Calculated properties

Calculations on V2TaNb2C5 (C2/m) with PBEsol yield a calculated band-gap energy of 0.0 eV.

With PBEsol, we obtain for the (100) surface of HfPdGa2 (Pnma) (9.8 Å film) a γ_surf of 2.0 J/m^2.

Calculations on a neutral W vacancy (site 2 of 2) in Ta2W3C5 (Amm2) (30-atom cell, from the pure elements) with PBEsol yield a formation energy E_f of 5.5 eV.

Calculations on nickel(II) oxide (R-3m) with PBEsol yield a lattice parameter along the a axis of 2.923 angstrom and a lattice constant c of 7.086 angstrom. As measured, NiO (R-3m) has a = 4.18 Å (NaCl type, rhombohedrally distorted).